Computed values

Mn₃VTe₈, substitutional chromium impurity at the manganese site in a sheet, 1 out of 9 / hybrid DFT (HSE06) / electronic DOS in a window of about ±0.4 eV centered on the Fermi energy: 0.231 states/eV per atom / spin polarization near the Fermi level: 37.77 % / maximum spin magnetic moment on a single atom: 3.935 μB
Al₁₂NbZr₃ (space group P4mm), substitutional tin impurity at the aluminum site (site 2 of 8), 1 out of 24 / r2SCAN+D3(BJ)-ATM / electronic DOS in a window of about ±0.4 eV centered on the Fermi energy: 0.305 states/eV per atom
uranium trisilicide (space group Pm-3m), substitutional zirconium impurity at the uranium site, 1 out of 8 / TM / electronic DOS in a window of about ±0.4 eV centered on the Fermi energy: 0.729 states/eV per atom
BaIrGe (space group P213) / DFT-PBEsol / electronic DOS in a window of about ±0.4 eV centered on the Fermi energy: 0.628 states/eV per atom / Hill-averaged shear modulus GH: 14.47 GPa / VRH Young's modulus: 40.80 GPa / stiffness matrix element C11: 91.47 GPa / stiffness matrix element C12: 68.11 GPa / stiffness matrix element C44: 16.69 GPa
NiRu₃ (space group P-6m2), substitutional gold impurity at the nickel site, 1 out of 9 / r2SCAN+rVV10 / electronic DOS in a window of about ±0.4 eV centered on the Fermi energy: 0.960 states/eV per atom
Ga₅AsNSb₃ (space group Cm) / BEEF-vdW / electronic DOS in a window of about ±0.4 eV centered on the Fermi energy: 0.104 states/eV per atom
tungsten diphosphide (space group C2/m), substitutional antimony impurity at the phosphorus site (6-fold site), 1 out of 24 / HISS / electronic DOS in a window of about ±0.4 eV centered on the Fermi energy: 0.202 states/eV per atom
MoTa₃ (space group Fm-3m), neutral tantalum vacancy defect (next to 8 Ta), supercell of 32 atoms / TPSS / electronic DOS in a window of about ±0.4 eV centered on the Fermi energy: 1.103 states/eV per atom
PtIr₃Y₂Si₄ (space group P-4m2) / r2SCAN+D3(BJ) / electronic DOS in a window of about ±0.4 eV centered on the Fermi energy: 0.404 states/eV per atom
NbAu2 (space group P6/mmm), Mg substituting for Au, 1 in 18 / hybrid DFT (HSE06) / electronic DOS in a window of about ±0.4 eV centered on the Fermi energy: 0.307 states/eV per atom
Pt₄Rh₅Ir (space group P4/mmm) / optB88-vdW / electronic DOS in a window of about ±0.4 eV centered on the Fermi energy: 1.583 states/eV per atom
W₃Hf₃C₄Si₂ (space group P3m1), substitutional niobium impurity at the hafnium site (site 2 of 3), dopant: Nb, 16.7% / MS2 / electronic DOS in a window of about ±0.4 eV centered on the Fermi energy: 0.418 states/eV per atom